Calculated properties

[HSE06 hybrid DFT] (110)-oriented Au3TiMg2 surface (P4/mmm, #123), 8.9-Å-thick slab: calculated band gap = 0.00 eV
[DFT-LDA] Sc4CNO2 (I4/mmm, #139), Zr at the Sc position (Zr_Sc) (next to 1 C, 1 N and 4 O), 1/16 substitution: density of states within about 0.4 eV of the Fermi level = 0.213 states/eV per atom
[HISS] V2Ti5C3 (R-3m, #166), O at the C position (O_C) (site 1 of 2), 1/12 substitution (remark: doubtful: the cells may differ in a second way, such as a distortion that only some of them made, so their differences needn't come from the stated change): density of states within about 0.4 eV of the Fermi level = 0.454 states/eV per atom
[PBEsol+U] Sc2CrF8 (C2/m), (110) surface, 15.3 Å film: electron affinity = 4.75 eV
[HSEsol] Ge3Si2C3 (Fmm2, #42), neutral Ge on the Si site (Ge_Si), 64-atom supercell: calculated widest gap near the Fermi level = 0.855 eV, calculated gap between filled and empty levels = 0.855 eV
[EAM (force field)] Cu3Pt3Ti2 (R32, #155): elastic constant C44 = 50.38 GPa, Poisson's ratio (Hill average) = 0.401, longitudinal speed of sound in a polycrystal = 4.161 km/s, transverse speed of sound in a polycrystal = 1.694 km/s, elastic Debye temperature = 236.6 K
[HSE06 hybrid DFT] (10-10)-oriented AlMgCa surface (P-62m, #189), 6.8-Å-thick slab: calculated band gap = 0.00 eV
[rVV10] TaSe2 (Cm, #8), I at the Se position (I_Se) (site 1 of 2), 1/24 substitution: density of states within about 0.4 eV of the Fermi level = 0.584 states/eV per atom